Calculated properties

We ran PBEsol ΔSCF on r2SCAN+rVV10 geometries on a surface Al atom (bonded to 9 Al, and to Pt of the adsorbate; 0.2 Å above the adsorbate-free surface's top heavy atom) beside reacted Pt(MeCp)Me3 (split into C3H9Pt (on Al) and C6H7 (on Al)) on clean (111) surface of aluminum (coverage 0.91 per nm²) (remark: its lab check passed, but had no case like this; other products may be lower) and found that its core-level Al 2p3/2 binding energy (from the Fermi level, calibrated to one measured line) is 73.11 eV and its core-level Al 2p3/2 binding-energy shift (relative to the substrate's own line) is 0.46 eV. When a surface Al atom (bonded to 3 O, and to O of the adsorbate; 0.3 Å above the adsorbate-free surface's top heavy atom) beside intact adsorbed WOCl4 on bare α-Al2O3(0001) (coverage 0.73 per nm²) is calculated with r2SCAN ΔSCF on r2SCAN+rVV10 geometries (remark: its lab check passed, but had no case like this; partly dissociated, with a bond stretched by over 18%; its calibration, in a metal, may not carry over; at best metastable, as a reacted form is lower; a bond of the surface opens), the core-level Al 2p3/2 binding energy (from the vacuum level of the adsorbate-free surface, calibrated to one measured line) is 78.78 eV.